First-principles data

Formula & Symmetry & Method & Result \\
\hline
Ti3CuGa2 & P4/mmm & r²SCAN & electrons per atom (filled shells, Ga 4p) 2.4; band centre from the Fermi level (filled shells, Ga 4p) -3.28 eV \\
Pt3Ta5 & Cmmm, #65 & r²SCAN & electrons per atom (filled shells, Ta 5d) 4.0; band centre from the Fermi level (filled shells, Ta 5d) -2.46 eV; electrons per atom (filled shells, Pt 5d) 8.8; band centre from the Fermi level (filled shells, Pt 5d) -4.24 eV \\